DFT results

compound & symmetry & system & theory & remark & result \\
\hline
Na2Pt2B & P4/mbm, tetragonal & - & r²SCAN & - & principal plasma energy ratio ħω_p,mid/ħω_p,max 1 \\
LiMg4Au5Ge5 & I-4, tetragonal & - & r²SCAN & - & principal plasma energy ratio ħω_p,mid/ħω_p,max 1 \\
MgPo6Te2 & P4/nmm, tetragonal & - & r²SCAN & - & principal plasma energy ratio ħω_p,mid/ħω_p,max 1 \\
CsCu2S2 & I4/mmm, tetragonal & - & r²SCAN+rVV10 & - & principal plasma energy ratio ħω_p,mid/ħω_p,max 1 \\
HgI4 & Cmcm, orthorhombic & - & r²SCAN+rVV10 & - & principal plasma energy ratio ħω_p,mid/ħω_p,max 0.94 \\
Mg2PdGa & F-43m & - & r²SCAN & - & principal plasma energy ratio ħω_p,mid/ħω_p,max 1 \\
RaAc2Te3S3 & P21/m, monoclinic & - & r²SCAN+rVV10 & - & principal plasma energy ratio ħω_p,mid/ħω_p,max 0.96 \\
LiCu2Ge & Fm-3m & - & r²SCAN & - & principal plasma energy ratio ħω_p,mid/ħω_p,max 1 \\
rutile TaO2 & P42/mnm & - & r²SCAN & - & principal plasma energy ratio ħω_p,mid/ħω_p,max 0.40; imaginary part of the interband dielectric function averaged over 800–2500 nm 0.8; average C_abs/V of a small sphere in water (λ = 700–1350 nm) 13.7 μm² per μm³; average C_abs/V of a small sphere in water (λ = 400–700 nm) 33.5 μm² per μm³ \\
CaMgSn & Pnma & - & r²SCAN & only rough, in a semimetal & principal plasma energy ratio ħω_p,mid/ħω_p,max 0.95 \\
Cu3ZnS8 & R-3, rhombohedral & - & r²SCAN & - & principal plasma energy ratio ħω_p,mid/ħω_p,max 1; imaginary part of the interband dielectric function averaged over 800–2500 nm 9.6; average C_abs/V of a small sphere in water (λ = 700–1350 nm) 24.1 μm² per μm³; average C_abs/V of a small sphere in water (λ = 400–700 nm) 7.7 μm² per μm³ \\
Sc2PtAu & P4/mmm, tetragonal & - & r²SCAN & - & principal plasma energy ratio ħω_p,mid/ħω_p,max 0.99 \\
SrCuGe & P63/mmc & - & r²SCAN & - & principal plasma energy ratio ħω_p,mid/ħω_p,max 1 \\
WBeB & I41md, tetragonal & wavelength: 633, thickness: 10 & PBEsol & - & principal plasma energy ratio ħω_p,mid/ħω_p,max 0.98; reflectivity at 633 nm 64 %; quasi-static Q_LSPR (−ε1/ε2) at 633 nm 0.43; CIELAB L* 81; CIELAB red–green component 1; CIE 1976 colour parameter b* 11 \\
NaZrS2 & R-3m & - & r²SCAN & - & principal plasma energy ratio ħω_p,mid/ħω_p,max 1; imaginary part of the interband dielectric function averaged over 800–2500 nm 0.2; average C_abs/V of a small sphere in water (λ = 700–1350 nm) 24.5 μm² per μm³; average C_abs/V of a small sphere in water (λ = 400–700 nm) 5.9 μm² per μm³ \\
Ca2AuN & Cmcm, orthorhombic & - & r²SCAN+rVV10 & - & principal plasma energy ratio ħω_p,mid/ħω_p,max 0.72 \\